low-density a-InGaZnO4 model with ρ = 5.24 g·cm⁻³, Zn atom (bonded to 4 O at 1.98 to 2.09 Å), quenched sample no. 2, free of defects by HSE06 on r2SCAN geometries (remark: such values missed their lab check; a learned potential made the glass) → ⁶⁷Zn quadrupole coupling constant (C_Q) 18.4 MHz